Simulation summary

| Compound | Space group | Functional | Remark | Formation energy per atom [eV per atom] |
|---|---|---|---|---|
| Ba2GeSe4 | P2_1/m, #11 | DFT (LDA) | doubtful: it includes the strain energy of another functional's geometry | -1.36 |
| Si9Sn | I-4, #82 | DFT-r2SCAN | doubtful: it includes the strain energy of another functional's geometry | 0.04 |
| SrAg2Te2 | P-3m1 | DFT (LDA) | doubtful: it includes the strain energy of another functional's geometry | -0.66 |
| HfNScSn | P6_3mc, #186 | MS2 | doubtful: it includes the strain energy of another functional's geometry | -1.28 |
| RbCdP | P63/mmc | PET-OMat-S (machine-learned potential) | - | -0.33 |
| Hf2V2W3 | R-3m, #166 | SevenNet-0 (machine-learned potential) | - | -0.04 |
| CdSSe5Zn5 | Cm, #8 | DFT-HSE06 | - | -0.86 |
| CN3Ti2W2 | Pmm2, #25 | DFT-PBEsol | - | -0.76 |
| CuScY2 | P4mm, #99 | DFT-HSE06 | - | -0.08 |
| HfNi2Si8Ti | P2/m, #10 | DFT (LDA) | - | -0.42 |
| Ca2HfOS3 | Immm, #71 | DFT-r2SCAN | - | -2.43 |
| Se3SiTl2 | P-1, #2 | DFT (LDA) | doubtful: it includes the strain energy of another functional's geometry | -0.38 |